Formula & Case & Theory & Remark & O 1s binding energy shift without final-state effects, relative to the O average in the defect-free film [eV] & Initial-state contribution to the O 1s binding energy shift, referenced to the same atom with no defect present [eV] \\
\hline
amorphous In-Ga-Zn oxide (In:Ga:Zn = 5:1:6) & O atom (bonded to 1 In and 3 Zn; 3.07 Å from the defect) (the higher in shift of 2 such) at an O vacancy (charge 0; the missing O was bonded to 4 Zn; nearest metals Zn at 1.5 Å, Zn at 1.6 Å, Zn at 1.7 Å, Zn at 2.9 Å and Zn at 3.2 Å) & r2SCAN & not checked against measurements; a learned potential made the glass; with the core hole its sign may differ & 0.22 & 0.00 \\
amorphous oxide with a metal composition of In:Ga:Zn = 1:4:1 & O atom (bonded to 1 In, 1 Ga and 2 Zn; 3.43 Å from the defect) at an O vacancy holding one H (charge +1; as H on metal; the missing O was bonded to 2 Ga; nearest metals Ga at 1.8 Å, Ga at 2.4 Å, Zn at 2.7 Å, Ga at 2.9 Å and Zn at 3.0 Å) & r2SCAN & not checked against measurements; a learned potential made the glass; without the cell's charged background, about 0.2 eV higher per unit of positive charge; with the core hole its sign may differ & -0.31 & 0.17 \\
amorphous Ga-Zn oxide (Ga:Zn = 5:1) & O atom (bonded to 2 Ga and 1 Zn; 3.90 Å from the defect) at interstitial H (charge -1; as a hydroxyl; nearest metals Ga at 2.3 Å, Zn at 2.4 Å, Ga at 2.6 Å, Ga at 3.1 Å and Zn at 3.2 Å) & r2SCAN & not checked against measurements; a learned potential made the glass; metals trap two of the electrons; without the cell's charged background, about 0.2 eV higher per unit of positive charge; with the core hole its sign may differ & -0.06 & 0.03 \\
amorphous InGaZnO$_4$ with a low mass density of 5.53 g cm⁻³ & O atom (bonded to 1 In, 1 Ga and 2 Zn; 2.57 Å from the defect) at an O vacancy holding one H (charge -1; as H on metal; the missing O was bonded to 3 In and 1 Zn; nearest metals Zn at 2.1 Å, In at 2.3 Å, In at 2.5 Å, In at 2.5 Å and In at 2.8 Å) & r2SCAN & not checked against measurements; a learned potential made the glass; it may ionize in a larger cell; metals trap two of the electrons, and in HSE06 such forms are almost never as stable as charge +1; without the cell's charged background, about 0.2 eV higher per unit of positive charge; with the core hole its sign may differ & -0.12 & -0.04 \\
amorphous ternary oxide containing gallium and zinc in a mole ratio of 1 to 1 & O atom (bonded to 2 Ga and 1 Zn; 3.72 Å from the defect) at interstitial H (charge +1; as a hydroxyl; nearest metals Ga at 2.4 Å, Zn at 2.6 Å, Ga at 3.2 Å, Zn at 3.4 Å and Zn at 3.6 Å) & r2SCAN & not checked against measurements; a learned potential made the glass; includes a lasting rearrangement of the glass; without the cell's charged background, about 0.2 eV higher per unit of positive charge; with the core hole its sign may differ & 0.33 & 0.11 \\
amorphous oxide with a metal composition of In:Ga:Zn = 2:1:2 & O atom (bonded to 2 In and 2 Zn; 3.05 Å from the defect) at an O vacancy with one H 2.2 Å away (charge -1; as H on metal; the missing O was bonded to 3 In and 1 Ga; the metals nearest to the vacant site are Ga at 1.6 Å, In at 2.2 Å, In at 2.5 Å, In at 2.5 Å and Ga at 3.4 Å) & r2SCAN & not checked against measurements; a learned potential made the glass; it may ionize in a larger cell; metals trap two of the electrons, and in HSE06 such forms are almost never as stable as charge +1; without the cell's charged background, about 0.2 eV higher per unit of positive charge; with the core hole its sign may differ & -0.17 & -0.33 \\
amorphous In-Ga-Zn oxide (In:Ga:Zn = 3:2:1) & O atom (bonded to 2 Ga and 1 Zn; 3.59 Å from the defect) at an O vacancy (charge 0; the missing O was bonded to 2 In, 1 Ga and 1 Zn; nearest metals In at 1.7 Å, Ga at 1.8 Å, Zn at 2.2 Å, In at 2.4 Å and In at 3.4 Å) & r2SCAN & not checked against measurements; a learned potential made the glass; with the core hole its sign may differ & -0.03 & 0.00 \\
amorphous ternary oxide containing gallium and zinc in a mole ratio of 1 to 2 & O atom (bonded to 4 Zn; 1.95 Å from the defect) at an O vacancy (charge +2; the missing O was bonded to 1 Ga and 2 Zn; nearest metals Zn at 2.1 Å, Zn at 2.1 Å, Ga at 2.5 Å, Zn at 2.9 Å and Zn at 3.3 Å) & r2SCAN & not checked against measurements; a learned potential made the glass; includes a lasting rearrangement of the glass; without the cell's charged background, about 0.2 eV higher per unit of positive charge; with the core hole its sign may differ & 0.26 & 0.15 \\
amorphous-phase Ga$_2$O$_3$ & O atom (bonded to 3 Ga; 2.87 Å from the defect) at an O vacancy (charge +2; the missing O was bonded to 3 Ga; nearest metals Ga at 1.9 Å, Ga at 2.2 Å, Ga at 2.9 Å, Ga at 3.0 Å and Ga at 3.2 Å) & r2SCAN & not checked against measurements; a learned potential made the glass; includes a lasting rearrangement of the glass; without the cell's charged background, about 0.2 eV higher per unit of positive charge; with the core hole its sign may differ & 0.90 & 0.35 \\
amorphous oxide with a metal composition of In:Ga:Zn = 2:1:3 & O atom (bonded to 1 Ga and 2 Zn; 2.60 Å from the defect) at interstitial H (charge +1; as a hydroxyl; nearest metals In at 2.5 Å, In at 2.7 Å, In at 2.8 Å, Zn at 2.9 Å and Zn at 3.1 Å) & r2SCAN & not checked against measurements; a learned potential made the glass; without the cell's charged background, about 0.2 eV higher per unit of positive charge; with the core hole its sign may differ & 0.46 & 0.08 \\
amorphous ternary oxide containing gallium and zinc in a mole ratio of 2 to 1 & O atom (bonded to 2 Ga and 1 Zn; 3.55 Å from the defect) at interstitial H (charge -1; as a hydroxyl; nearest metals Zn at 2.3 Å, Ga at 2.4 Å, Ga at 2.5 Å, Ga at 2.7 Å and Ga at 2.8 Å) & r2SCAN & not checked against measurements; a learned potential made the glass; metals trap two of the electrons; includes a lasting rearrangement of the glass; without the cell's charged background, about 0.2 eV higher per unit of positive charge; with the core hole its sign may differ & 0.10 & 0.15 \\
amorphous oxide with a metal composition of In:Ga:Zn = 1:3:2 & O atom (bonded to 2 In and 2 Ga; 3.28 Å from the defect) at an O vacancy (charge 0; the missing O was bonded to 1 In and 2 Zn; nearest metals Zn at 1.8 Å, In at 1.8 Å, Zn at 1.8 Å, In at 3.4 Å and In at 3.4 Å) & r2SCAN & not checked against measurements; a learned potential made the glass; with the core hole its sign may differ & 0.45 & -0.12 \\
amorphous ternary oxide containing indium and zinc in a mole ratio of 1 to 2 & O atom (bonded to 2 In and 2 Zn; 3.08 Å from the defect) at interstitial H (charge -1; as H on metal; nearest metals Zn at 1.6 Å, Zn at 1.7 Å, In at 2.8 Å, Zn at 2.8 Å and Zn at 3.3 Å) & r2SCAN & not checked against measurements; a learned potential made the glass; usually not the lowest form at this charge; without the cell's charged background, about 0.2 eV higher per unit of positive charge; with the core hole its sign may differ & -0.51 & -0.04 \\
amorphous ternary oxide containing indium and gallium in a mole ratio of 1 to 5 & O atom (bonded to 1 In and 2 Ga; 3.43 Å from the defect) at interstitial H (charge +1; as a hydroxyl; nearest metals Ga at 2.3 Å, Ga at 2.5 Å, Ga at 2.5 Å, Ga at 2.7 Å and Ga at 3.2 Å) & r2SCAN & not checked against measurements; a learned potential made the glass; without the cell's charged background, about 0.2 eV higher per unit of positive charge; with the core hole its sign may differ & -0.54 & 0.04 \\
amorphous In-Ga-Zn oxide (In:Ga:Zn = 2:3:1) & O atom (bonded to 1 In and 2 Ga; 3.67 Å from the defect) at an O vacancy (charge 0; the missing O was bonded to 2 In and 2 Ga; nearest metals In at 1.9 Å, Ga at 1.9 Å, Ga at 2.4 Å, In at 2.4 Å and In at 3.6 Å) & r2SCAN & not checked against measurements; a learned potential made the glass; with the core hole its sign may differ & 0.16 & -0.02 \\
amorphous oxide with a metal composition of In:Ga:Zn = 1:2:1 & O atom (bonded to 3 Ga; 3.35 Å from the defect) at interstitial H (charge -1; as a hydroxyl; nearest metals Zn at 2.3 Å, Zn at 2.4 Å, Ga at 2.6 Å, Zn at 2.8 Å and Ga at 3.1 Å) & r2SCAN & not checked against measurements; a learned potential made the glass; metals trap two of the electrons, and in HSE06 such forms are almost never as stable as charge +1; without the cell's charged background, about 0.2 eV higher per unit of positive charge; with the core hole its sign may differ & 0.82 & 0.16 \\
amorphous In-Ga oxide (In:Ga = 2:1) & O atom (bonded to 3 In; 3.33 Å from the defect) at an O vacancy holding two H (charge 0; as two H on metals; the missing O was bonded to 4 In; nearest metals In at 2.2 Å, In at 2.2 Å, In at 2.3 Å, In at 2.4 Å and Ga at 3.7 Å) & r2SCAN & not checked against measurements; a learned potential made the glass; with the core hole its sign may differ & 0.14 & 0.22 \\
amorphous In-Zn oxide (In:Zn = 1:1) & O atom (neighbours Zn at 2.03 Å (which has 4 O), In at 2.18 Å (4 O), In at 2.42 Å (5 O), In at 2.42 Å (6 O); 2.07 Å from the defect) at an O vacancy (charge +2; the missing O was bonded to 1 In and 2 Zn; nearest metals Zn at 2.0 Å, Zn at 2.1 Å, In at 2.2 Å, Zn at 3.4 Å and Zn at 3.6 Å) & r2SCAN & not checked against measurements; a learned potential made the glass; without the cell's charged background, about 0.2 eV higher per unit of positive charge; with the core hole its sign may differ & 0.56 & 0.91 \\
amorphous ternary oxide containing gallium and zinc in a mole ratio of 1 to 5 & O atom (bonded to 4 Zn; 3.51 Å from the defect) at an O vacancy (charge 0; the missing O was bonded to 4 Zn; nearest metals Zn at 1.5 Å, Zn at 1.5 Å, Zn at 1.9 Å, Zn at 2.4 Å and Zn at 3.4 Å) & r2SCAN & not checked against measurements; a learned potential made the glass; with the core hole its sign may differ & 0.35 & -0.21 \\
amorphous oxide with a metal composition of In:Ga:Zn = 3:1:1 & O atom (bonded to 3 In; 3.66 Å from the defect) at an O vacancy holding one H (charge -1; as H on metal; the missing O was bonded to 2 In and 2 Zn; nearest metals Zn at 1.9 Å, In at 2.2 Å, In at 2.3 Å, Zn at 2.3 Å and Zn at 3.0 Å) & r2SCAN & not checked against measurements; a learned potential made the glass; it may ionize in a larger cell; metals trap two of the electrons, and in HSE06 such forms are almost never as stable as charge +1; without the cell's charged background, about 0.2 eV higher per unit of positive charge; with the core hole its sign may differ & -0.69 & -0.27 \\
amorphous In-Zn oxide (In:Zn = 2:1) & O atom (neighbours Zn at 2.17 Å (which has 5 O), In at 2.27 Å (5 O), In at 2.28 Å (5 O), In at 2.30 Å (5 O), In at 2.31 Å (6 O); 2.33 Å from the defect) at an O vacancy (charge 0; the missing O was bonded to 3 In; nearest metals In at 1.7 Å, In at 2.3 Å, In at 2.5 Å, In at 3.0 Å and In at 3.2 Å) & r2SCAN & not checked against measurements; a learned potential made the glass; the structure isn't a minimum in HSE06; with the core hole its sign may differ & 0.43 & 0.37 \\
amorphous ternary oxide containing indium and gallium in a mole ratio of 1 to 2 & O atom (bonded to 2 In and 2 Ga; 3.47 Å from the defect) at interstitial H (charge +1; as a hydroxyl; nearest metals Ga at 2.5 Å, Ga at 2.6 Å, Ga at 2.8 Å, Ga at 2.9 Å and In at 3.1 Å) & r2SCAN & not checked against measurements; a learned potential made the glass; includes a lasting rearrangement of the glass; without the cell's charged background, about 0.2 eV higher per unit of positive charge; with the core hole its sign may differ & 0.17 & 0.38 \\
amorphous ternary oxide containing indium and zinc in a mole ratio of 1 to 3 & O atom (bonded to 1 In and 3 Zn; 3.56 Å from the defect) at an O vacancy (charge +2; the missing O was bonded to 4 Zn; nearest metals Zn at 2.2 Å, Zn at 2.4 Å, Zn at 2.5 Å, Zn at 2.8 Å and Zn at 3.5 Å) & r2SCAN & not checked against measurements; a learned potential made the glass; without the cell's charged background, about 0.2 eV higher per unit of positive charge; with the core hole its sign may differ & 0.00 & 0.06 \\
amorphous oxide with a metal composition of In:Ga:Zn = 1:3:6 & O atom (bonded to 4 Zn; 2.59 Å from the defect) at an O vacancy holding one H (charge -1; as H on metal; the missing O was bonded to 1 In, 1 Ga and 2 Zn; nearest metals Zn at 1.9 Å, Zn at 2.0 Å, Ga at 2.0 Å, In at 2.2 Å and Zn at 2.8 Å) & r2SCAN & not checked against measurements; a learned potential made the glass; it may ionize in a larger cell; metals trap two of the electrons, and in HSE06 such forms are almost never as stable as charge +1; without the cell's charged background, about 0.2 eV higher per unit of positive charge; with the core hole its sign may differ & -0.03 & -0.30 \\